## Zn2TiON2 (Cmc2_1)
r2SCAN results
hole mass (along a): 0.97 m_e
hole mass (along c): 1.6 m_e
hole mass (along b): 7.0 m_e

## VS3O9 (Cc)
r2SCAN+U results
hole mass (at 10° from the normal to the bc plane): 32 m_e

## CuIn2PSe2 (I-4m2)
r2SCAN+rVV10 results
hole mass (in the ab plane): 0.79 m_e
hole mass (along c): 1.0 m_e

## Tl2MnBr3F (Immm)
r2SCAN+U+rVV10 results
hole mass (along b): 0.41 m_e
hole mass (along a): 0.67 m_e
hole mass (along c): 1.9 m_e

## Na3LaU2Se6 (C2/m)
r2SCAN+rVV10 results
hole mass (along a): 1.7 m_e
hole mass (along b): 1.8 m_e
hole mass (normal to the ab plane): 40 m_e

## LaAgP4O12 (P2_1/c)
r2SCAN results
hole mass (along c): 43 m_e

## C12H18N2S4 (P2_1/c)
r2SCAN+rVV10 results
hole mass (at 13° from a): 3.3 m_e
hole mass (along b): 4.1 m_e
hole mass (at 13° from the normal to the ab plane): 5.0 m_e

## BaPtV2O8 (P-3)
r2SCAN results
hole mass (in the ab plane): 9.3 m_e
hole mass (along c): 2.8 m_e

## Al2AmCmO6 (Imm2)
r2SCAN results
hole mass (along c): 1.5 m_e
hole mass (along b): 3.6 m_e
hole mass (along a): 5.5 m_e

## PdGeS3 (Cmc2_1)
r2SCAN+rVV10 results
hole mass (along b): 0.79 m_e
hole mass (along c): 1.6 m_e
hole mass (along a): 2.4 m_e

## Cs2LiSrCl5 (Cmc2_1)
r2SCAN+rVV10 results
hole mass (along a): 6.8 m_e
hole mass (along c): 15 m_e

## YScBr6 (C2)
r2SCAN+rVV10 results
hole mass (at 8° from the normal to the ab plane): 0.80 m_e
hole mass (at 8° from a): 2.9 m_e
hole mass (along b): 7.5 m_e